Ti3Mo2Ge3 [P63/mcm, hexagonal] by DFT (r2SCAN) => hardening of the highest Raman-active phonon for 1% linear compression 16.1 cm-1
Rh6VO4(PO4)5 [Imm2] by DFT (r2SCAN) => total magnetic moment per atom 0.0 μB per atom